[ωB97X-D3(BJ)] intermediate of the gas-phase ligand exchange AlF3 + Al(N(CH3)2)3 → Al(N(CH3)2)F2 + Al(N(CH3)2)2F, singlet, with both the old and the new bonds: length of the Al–F bond that is cleaved in the reaction = 1.79 Å, Al–F Mayer BO (bond cleaved in the reaction) = 0.67, length of the Al–N bond that is cleaved in the reaction = 1.98 Å, Al–N Mayer BO (bond cleaved in the reaction) = 0.65, d(Al–N) for the bond formed by the reaction = 1.89 Å, aluminum-nitrogen bond order from Mayer analysis for the bond that the reaction forms = 0.75